DFT results

Sc4In3N7 [R-3m], R-3m order with 43% unlike pairs
functional: r2SCAN
remark: doubtful: it includes the strain energy of another functional's geometry
configurational energy relative to the ordered R-3m structure containing 14% unlike pairs: 15.98 meV atom⁻¹